DFT results

| crystal | symmetry | system | theory | mean initial-state estimate of the N 1s binding energy [eV] | range of the initial-state estimates of N 1s over the sites [eV] |
|---|---|---|---|---|---|
| Sc4InN3 | P63/mmc | element: N | r2SCAN, initial state alone | 396.16 | 0.18 |